SrPdP (I41md), B substituting for P, sublattice concentration 1/10 by HISS → density of states within about 0.4 eV of the Fermi level 0.302 states/eV per atom
ZrNiGe(001) surface (Pnma), 14.6 Å thick layer by MS-PBEl (remark: doubtful: it includes the strain energy of another functional's geometry) → surface energy 2.45 J/m2